First-principles data

Q: What does r2SCAN on HSE06 geometries give for Cu on Si's site in diamond cubic Si in Fd-3m (charge 0, spin 1/2, about Cs symmetry, nucleus: Si with 3 Si at 2.34 to 2.37 Å and 1 Cu at 2.37 Å, with the most spin, mean of 2 alike) (remark: not the lowest state that a search found; not HSE06's ground state; may be spin-contaminated; sensitive to the k-mesh; rough, as it's sensitive to the k-mesh; the isotropic part lacks core polarization)?
A: The isotropic ²⁹Si hyperfine parameter A$_{iso}$ is -98.5 MHz and the axial component b of the ²⁹Si hyperfine tensor (A∥ = a + 2b) is -22.2 MHz.

Task: estimate the HSE06 result for a titanium–vacancy defect pair (Ti$_{Si}$–V$_{Si}$) in 4H-silicon carbide (4H polytype, charge -3, spin 1/2, on the hexagonal site of Si and the quasi-cubic site of Si, about C1 symmetry, nucleus: Si with 4 C at 1.83 to 1.91 Å, 1.83 Å from the atom with the most spin, the lower in isotropic coupling's size of 2 such) (remark: the isotropic part lacks core polarization).
Answer: isotropic ²⁹Si hyperfine parameter A$_{iso}$ 30.9 MHz and axial component b of the ²⁹Si hyperfine tensor (A∥ = a + 2b) 0.97 MHz